First-principles data

We ran rev-vdW-DF2 on the band of the Mo-O stretch of O bonded to two Al and Mo (mixed with the Al-O stretch of O bonded to two Al and Mo; one mode per cell) at the reacting site after the step MoCl5 → MoCl4* + Cl* on bare α-Al2O3(0001) (1.4 nm² cell) (remark: such values missed their lab check in r2SCAN+rVV10; the product may have lower forms) and found that its harmonic wavenumber is 746 cm-1. When an interstitial C atom (C_{i}) in MoN (space group Pnma) (a further low-energy position, kick-out configuration with C in place of N and host N off its regular sites, C neighboring 6 Mo and lying 0.07 Å off the closest ideal N site) is calculated with r²SCAN, the shortest C-Mo distance is 2.10 Å. When a bilayer of GaSe-type Ga2SSe (Se-Ga-Ga-S from the bottom) on GaSe-type Ga2SSe (S-Ga-Ga-Se from the bottom) in AbbA BaaB stacking (sites lettered from the bottom, anions in capitals) is calculated with optB86b-vdW (remark: not checked against measurements), the valence band maximum relative to the vacuum above is -6.006 eV and the conduction band minimum relative to the vacuum above is -4.291 eV. We ran r²SCAN on I trapped at a vacancy of Al in RhAl (space group Pm-3m) (I next to 8 Rh and 6 Al) (remark: not checked against measurements; the small cell strains the interstitial, raising its energy) and found that its binding energy of interstitial I to the vacancy (positive if they attract, without zero-point energy) is 7.40 eV and its binding energy of interstitial I to the vacancy (positive if they attract, with zero-point energy) is 7.42 eV. When the reaction ZrCp(NMe2)3 → Zr(C5H5)(NMe2)2* + NMe2* (dissociative adsorption) on bare α-quartz SiO2(0001), closed by siloxane bridges (1.44 nm² cell) is calculated with r2SCAN+rVV10 (remark: this method missed its lab check on barriers; may be largely strain; the saddle may be that of another motion), the activation barrier (from the adsorbed state) is 2.96 eV, the transition-state energy (relative to the separated reactants) is 2.29 eV and the overall barrier (largest rise from any state to a later one) is 2.96 eV. When In at the Zr position (In_{Zr}) in monoclinic ZrO2 (charge +1, spin 1, about C1 symmetry, nucleus: Zr with 7 O at 2.08 to 2.21 Å, 3.75 Å from the atom with the most spin) is calculated with r2SCAN on HSE06 geometries (remark: a lower, rearranged state exists; the isotropic part is numerically unsure by about 3 MHz; the isotropic part lacks core polarization; in a test radical the isotropic part was over 25% off the all-electron value), the isotropic ⁹¹Zr hyperfine coupling a is 6.16 MHz. We ran RPBE + harmonic transition-state theory on rescaled r2SCAN geometries and vibrations on one additional He atom incorporated in an amorphous WSi2 matrix (average over structural realizations, tunnelling omitted) (remark: not checked against measurements; a most stable site has a host atom moved to another place, and a lower one may have been missed; for H in metallic glasses such barriers are mostly above the measured ones; a learned potential made the glass; may be off by several orders of magnitude) and found that its log10 of the diffusivity in m²/s (25 °C) is -48.4, its log10 of the diffusivity in m²/s (100 °C) is -40.0 and its log10 of the diffusivity in m²/s (400 °C) is -25.1. When a Ga atom (bonded to 4 O; 3.98 Å from the defect) at an O vacancy (charge 0; the missing O was bonded to 3 Ga; nearest metals Ga at 1.5 Å, Ga at 1.6 Å, Ga at 2.1 Å, Ga at 3.6 Å and Ga at 3.7 Å) in amorphous Ga-Zn-O with Ga:Zn = 5:1 is calculated with r²SCAN (remark: such values missed their lab check; a learned potential made the glass), the quadrupole coupling C_Q of ⁷¹Ga is -13.9 MHz and the field-gradient asymmetry η is 0.84. We ran r2SCAN on r2SCAN+rVV10 geometries on the reaction Zn-O + HCl → Zn-Cl + H-O of one molecule with one Zn-O bond in Zn2SiO4 (amorphous) (one representative bond of length 2 Å between the attacked Zn (bound to 5 O) and the departing O (bound to 4 Zn, at 87°, 119° and 126° to the bond)) (remark: the same calculation in r2SCAN+rVV10 missed its lab check on reaction energies; a learned potential made the glass; other bonds change too; the search is unsure in glasses with a metal; the molecule falls apart with no barrier; includes a lasting rearrangement of the glass) and found that its reaction energy (from the free gas and the empty glass, negative if favourable) is 0.70 eV. We ran HSE06 on B on Al's site next to Y on Al's site in wurtzite AlN (space group P63mc) (charge +1, spin 1/2, about Cs symmetry, nucleus: Al with 4 N at 1.87 to 1.89 Å, 4.61 Å from the atom with the most spin, mean of 2 alike) and found that its quadrupole coupling eQVzz/h of ²⁷Al is -1.48 MHz, its field-gradient asymmetry η is 0.45, its net spin on the atom (in its Voronoi cell) is 0.004 electrons, its net p spin on the atom (in its PAW sphere) is 0.002 electrons and its net d spin on the atom (in its PAW sphere) is 0.001 electrons. We ran r²SCAN on C at a vacancy trap on the Nb sublattice of Nb2N (space group P-31m) (C coordinated by 5 Nb and 2 N) and found that its shortest C-Nb distance is 2.13 Å, its shortest C-N distance is 2.65 Å and its distance of C from the nearest ideal Nb site (a vacated one) is 2.11 Å. We ran r2SCAN+rVV10 on an O atom (bonded to C) of intact adsorbed CO on fluorinated monoclinic HfO2(001), with 7.6 bridging F per nm² (coverage 0.95 per nm²) (remark: one of several forms of this termination; the surface is metastable, as it has a lower form) and found that its bond length O-C is 1.12 Å and its height above the adsorbate-free surface's top heavy atom is 2.2 Å. We ran r2SCAN with semicore states on an In atom (bonded to 6 O at 2.14 to 2.32 Å) in amorphous In-Zn-O with In:Zn = 1:3 (quenched, defect-free, sample ID 7) (remark: such values missed their lab check, which had only other elements; a learned potential made the glass) and found that its quadrupole coupling C_Q of ¹¹⁵In is 90 MHz. When S-for-anion substituted P42/nmc Hf0.5Zr0.5O2, 1.56% of the anion sites (unstressed, disorder represented by a single Hf16Zr16O63S quasirandom cell) is calculated with HSE06 (remark: not checked against measurements; the tetragonal cell is distorted, and is tetragonal only on average), the shortest edge of the pseudocubic cell is 5.108 Å, the middle edge of the pseudocubic cell is 5.125 Å and the longest edge of the pseudocubic cell is 5.281 Å. When the reaction Ni(CH2CHCH2)Cp(g) + 3/2 Si2H6(g) → NiSi2(s) + CpH(g) + SiH3CH2CHCH2(g) + 5/2 H2(g) is calculated with RPBE//rev-vdW-DF2 (remark: this method missed its lab check, putting depositions too far uphill), the electronic reaction energy is -1.90 eV, the reaction free energy with each gas at 1 bar (200 °C) is -2.94 eV, the reaction free energy with each gas at 1 bar (300 °C) is -3.15 eV and the reaction free energy with each gas at 1 bar (400 °C) is -3.36 eV. When supported Ta_5 on the bare CoSi2(111) surface terminated by the Si-Co-Si trilayer (most stable isomer not lying flat on the surface) is calculated with r2SCAN+rVV10, the shortest Ta-Ta distance within the cluster is 2.64 Å, the shortest distance to a surface Si atom is 2.49 Å, the net Bader charge on the cluster is 2.96 e, the net Hirshfeld spin moment on the cluster is 0.1 μB and the adhesion energy against the free cluster frozen in this shape (positive if bound) is 18.36 eV. When Si on Y's site in cubic Y2O3 (space group Ia-3) (on the Y site with 6 O neighbours at a mean 2.28 Å, net spin 1 μB at charge 0 and 0 μB at charge -1, in a metastable form at charge -1) is calculated with HSE06 (remark: one charge is never the lowest (negative U); a lower electronic state was found; such values missed their lab check), the relaxation energy (charge 0, from the geometry of charge -1) is 0.92 eV, the Huang Rhys factor (charge 0, from the geometry of charge -1) is 26, the effective phonon energy (charge 0, along the 0/-1 configuration coordinate) is 29 meV, the relaxation energy (charge -1, from the geometry of charge 0) is 0.71 eV, the Huang Rhys factor (charge -1, from the geometry of charge 0) is 19 and the effective phonon energy (charge -1, along the 0/-1 configuration coordinate) is 27 meV. We ran ωB97M-V/SMD//B3LYP-D4 on the Si–N bond-breaking reaction between NH2O⁻ and a cluster mimicking silicon nitride (Si(NHSiH3)3-NH2) under aqueous conditions (3 additional explicit H₂O, etchant at 1 mol L⁻¹, associative reaction path) (remark: this method missed its lab check) and found that its Gibbs energy of the reactant complex relative to the separated reactants (25 °C) is 10.7 kJ/mol, its Gibbs energy of the first transition state relative to the separated reactants (Si-O forms and H transfer, 25 °C) is 57.5 kJ/mol, its Gibbs energy of the first intermediate relative to the separated reactants (adduct, 25 °C) is 27.7 kJ/mol, its Gibbs energy of the second transition state relative to the separated reactants (H transfer, 25 °C) is 40.5 kJ/mol and its Gibbs energy of the second intermediate relative to the separated reactants (adduct, 25 °C) is 6.5 kJ/mol. We ran DD-r2SCAN on Re on In's site in bixbyite In2O3 (space group Ia-3) (on the In site with 6 O neighbours at a mean 2.19 Å, net spin 1 μB at charge +3 and 2 μB at charge +2) and found that its transition level above valence band (+3/+2) is 1.87 eV and its transition level below conduction band (+3/+2) is 1.65 eV. When polar orthorhombic (Pca21) HfO2 with Sr on 3.12% of the cation sites, compensating vacancies on 1.56% of the O sites and uncompensated vacancies on 1.56% of the O sites (stress-free, one quasi-random Hf31SrO62 cell, uniform polarization reversal with the polar and spacer layers swapping roles) is calculated with r2SCAN+rVV10 (remark: not checked against measurements; another path to the same state is lower), the switching barrier is 104.4 meV per formula unit. When an O atom (bonded to 4 Zn; 3.05 Å from the defect) at an O vacancy (charge 0; the missing O was bonded to 5 Zn; nearest metals Zn at 1.9 Å, Zn at 2.0 Å, Zn at 2.1 Å, Zn at 2.4 Å and Zn at 2.6 Å) in amorphous Ga-Zn-O with Ga:Zn = 1:5 is calculated with HSE06 on r2SCAN geometries (remark: such values missed their lab check; a learned potential made the glass), the quadrupole coupling C_Q of ¹⁷O is -2.68 MHz. We ran PBEsol ΔSCF on HSE06 geometries on a Ga atom (bonded to 2 O at 1.78 to 2.04 Å and 2 N at 1.91 to 1.92 Å; 2.0 Å from the defect's centre; 0.7 Å into the GaN from the interface at the Ga face (0001) of GaN) at an N vacancy (charge 0; spin moment 1 μB; 1.3 Å into the GaN from the interface at the Ga face (0001) of GaN) in a stack of SiO2 on polar-face GaN (remark: atoms' shifts narrowly missed their lab check; one small model of the interface; the mean of any spin-split line; atoms move off their sites) and found that its core-level Ga 2p binding-energy shift (relative to the mean line inside the GaN without the defect) is 0.16 eV. When an O vacancy near the interface between amorphous Al2O3 and monolayer WSe2, Al2O3 on top (z = 5.8 Å into a-Al2O3 (z = 0 at interface 1), bonding neighbors: 4 Al) is calculated with HSE06+D3(BJ) (remark: one site in one model), the net spin moment (charge state 0) is 0.00 μB and the shortest distance across the vacancy, Al-Al (charge state 0) is 2.71 Å. We ran r²SCAN on Ti2N (space group P42/mnm) (anti-rutile-type structure, in tension along [100], other stresses relaxed) and found that its transverse strain (perpendicular to the load and to [010], at 15% tensile strain) is -2.5 %, its transverse strain (perpendicular to the load and to [010], at 17.5% tensile strain) is -2.9 %, its transverse strain (perpendicular to the load and to [010], at 20% tensile strain) is -3.5 %, its transverse strain (perpendicular to the load and to [010], at 22.5% tensile strain) is -3.9 %, its transverse strain (perpendicular to the load and to [010], at 25% tensile strain) is -4.2 % and its transverse strain (perpendicular to the load and to [010], at 27.5% tensile strain) is -4.6 %. We ran r2SCAN+rVV10 on a single Nb adatom on Cu(110) (remark: this method missed its lab check on barriers; the adatom is metastable, as it's lower once it enters or rearranges the surface; functionals disagree on its spin) and found that its hopping diffusion barrier in the easiest direction is 0.166 eV, its hopping diffusion barrier in the second easiest direction is 1.740 eV and its barrier for exchange with a surface atom is 0.163 eV. When Sc in place of Al in the a-Al2O3 stack between Mo(110) electrodes, with an added 6.2 O/nm² (site 2.4 Å from the electrode's outer plane (interface 1), 5 O neighbours, 8.9×10¹³ /cm²) is calculated with r²SCAN (remark: one site in one model; not checked against measurements), the formation energy at the electrode's Fermi level (against hcp Sc and fcc Al) is -1.32 eV. We ran r2SCAN+rVV10//rev-vdW-DF2 on bulk solid OsOF5 (molecular crystal, s.g. Pna2₁, 4 formula units per unit cell) (remark: the same calculation in rev-vdW-DF2 missed its lab check on differences between like compounds; melting and decomposition are ignored) and found that its log10 of the vapor pressure in Pa (-125 °C) is -7.4, its log10 of the vapor pressure in Pa (-75 °C) is -1.9, its log10 of the vapor pressure in Pa (-25 °C) is 1.3, its log10 of the vapor pressure in Pa (25 °C) is 3.4 and its sublimation temperature at a vapor pressure of 1 Torr is 265 K. When gaseous Mo(C6H6)(CO)2 (name: (benzene)dicarbonylmolybdenum) is calculated with binary-encounter-Bethe (BEB) theory on G0W0 levels//ωB97X-D3(BJ) (remark: not checked against measurements), the electron-impact ionization rate coefficient (Maxwellian electrons, kT = 2 eV) is 2.3e-15 m³/s, the electron-impact ionization rate coefficient (Maxwellian electrons, kT = 3 eV) is 1.1e-14 m³/s, the electron-impact ionization rate coefficient (Maxwellian electrons, kT = 5 eV) is 5.2e-14 m³/s and the electron-impact ionization rate coefficient (Maxwellian electrons, kT = 10 eV) is 2.2e-13 m³/s. When an Al atom (in AlCl2; bonded to 2 Cl, and to F and O of the surface) of reacted AlCl3 (split into AlCl2 (on F and O) and Cl (on Zn)) on fluorinated wurtzite ZnO(10-10) (F coverage 11.9 nm⁻²) (at a coverage of 0.75/nm²) is calculated with HSE06 ΔSCF on r2SCAN+rVV10 geometries (remark: its lab check passed, but had no case like this; the surface is metastable, as it has a lower form; its calibration, in a metal, may not carry over; other products may be lower), the core-level Al 2p3/2 binding energy (from the vacuum level of the adsorbate-free surface, calibrated to one measured line) is 81.35 eV. When an O atom (neighbours In at 2.14 Å (which has 4 O), In at 2.21 Å (6 O), In at 2.27 Å (5 O), In at 2.27 Å (6 O); 2.16 Å from the defect) at an O vacancy (charge +2; the missing O was bonded to 3 In and 1 Ga; nearest metals In at 2.1 Å, In at 2.2 Å, In at 2.6 Å, Ga at 2.6 Å and In at 3.6 Å) in amorphous In-Ga oxide (In:Ga = 3:1) is calculated with r²SCAN (remark: not checked against measurements; a learned potential made the glass; without the cell's charged background, about 0.2 eV higher per unit of positive charge; with the core hole its sign may differ), the initial-state O 1s binding-energy shift (relative to its element's mean in the defect-free film) is 0.74 eV and the initial-state O 1s binding-energy shift (relative to the same atom without the defect) is 0.58 eV. When one triplet O2 molecule in amorphous Ta2O5 (at one cell's bottleneck, in a ring of 6 Ta and 6 O atoms, centred 1.8 Å from the nearest atom of the undisturbed glass, closest contact O to O 2.25 Å) is calculated with r2SCAN+rVV10 (remark: not checked against measurements; a learned potential made the glass; bonds of the glass change; the search can miss sites where the gas takes an electron or reacts; the barrier is only a lower bound for its path; one of the path's saddles is unconfirmed, so the barrier may be too low; a lower path may be missing), the barrier to permeation (highest point of the easiest path through the glass, relative to the free gas) is 3.17 eV, the barrier to diffusion (highest point of the easiest path through the glass, relative to the lowest site) is 2.80 eV and the zero-point correction to the barrier to permeation is 0.06 eV. We ran LAK on r2SCAN geometries on an In atom (bonded to 5 O at 2.08 to 2.27 Å) in amorphous In-Ga-Zn-O (In:Ga:Zn = 1:1:4) (quenched, defect-free, sample ID 6) (remark: such values missed their lab check, which had only other elements; a learned potential made the glass) and found that its quadrupole coupling C_Q of ¹¹⁵In is -172 MHz.